Calculated properties

Crystal & Symmetry & Case & Method & Isomeric shift of iridium referred to Ir metal [mm/s] \\
\hline
Ca2IrZn7 & P-4m2 & 193Ir Mössbauer spectrum & DFT (r2SCAN) & 0.17 \\
Y2RuIrZn & Imm2 & 193Ir Mössbauer spectrum & DFT (r2SCAN) & 1.87 \\